Computed values

DFT-r2SCAN run on A-site-ordered perovskite CaMn₃O₁₂V₄ finished: ΔEf = -2.57 eV per atom
r2SCAN+U run on BFe₃O₅ (No. 55) finished: ΔEf = -1.91 eV per atom
DFT-r2SCAN run on GdBi2O4Cl (P4/mmm) finished: ΔEf = -2.19 eV per atom
DFT-r2SCAN run on Bi₂InS₄ (No. 55) finished: ΔEf = -0.41 eV per atom
DFT-r2SCAN run on O₅PTe (No. 62) finished: ΔEf = -1.56 eV per atom
DFT-r2SCAN run on BaTiTeO6 (P312) finished: ΔEf = -2.45 eV per atom
DFT-r2SCAN run on SrAlSiH (P3m1) finished: ΔEf = -0.53 eV per atom
DFT-r2SCAN run on AlHLiO₅P (No. 2) finished: ΔEf = -2.56 eV per atom
DFT-r2SCAN run on barium selenate (BaSeO₄) (No. 62) finished: ΔEf = -1.88 eV per atom; vs measured: formation enthalpy -1144 kJ/mol (single crystal, 298 K, solution calorimetry)
DFT-r2SCAN run on brenkite (CCa₂F₂O₃) finished: ΔEf = -3.10 eV per atom
r2SCAN+rVV10 run on Ba₂Cu₂HfSe₅ (No. 12) finished: ΔEf = -1.51 eV per atom
DFT-r2SCAN run on F₆O₉Si₂TiY₄ (No. 63) finished: ΔEf = -3.85 eV per atom
DFT-r2SCAN run on Ba2RuOF6 (Cc) finished: ΔEf = -3.22 eV per atom
r2SCAN+rVV10 run on sodium tetrahydroxyborate (NaB(OH)₄) (No. 14) finished: ΔEf = -1.65 eV per atom; vs measured: NaB(OH)4 (P-1): formation enthalpy -378 kcal/mol (298 K)
r2SCAN+rVV10 run on thorium oxytelluride (ThOTe) (No. 129) finished: ΔEf = -2.93 eV per atom
r2SCAN+U run on CoLaO₄Sr (No. 107) finished: ΔEf = -2.72 eV per atom
DFT-r2SCAN run on ZnAlF₅·2H₂O (No. 74) finished: ΔEf = -2.28 eV per atom
DFT-r2SCAN run on Na8SnP4 (Fd-3m) finished: ΔEf = -0.50 eV per atom
DFT-r2SCAN run on InNb₃O₂₄P₆ (No. 146) finished: ΔEf = -2.55 eV per atom
DFT-r2SCAN run on marcasite-type ruthenium dinitride finished: ΔEf = 0.26 eV per atom
DFT-r2SCAN run on T′-phase praseodymium cuprate finished: ΔEf = -2.78 eV per atom
DFT-r2SCAN run on NaNd2RuO6 (P21/c) finished: ΔEf = -2.60 eV per atom
DFT-r2SCAN run on Sr2SmNbO6 (P21/c) finished: ΔEf = -3.33 eV per atom
DFT-r2SCAN run on O₄PRu (No. 63) finished: ΔEf = -1.73 eV per atom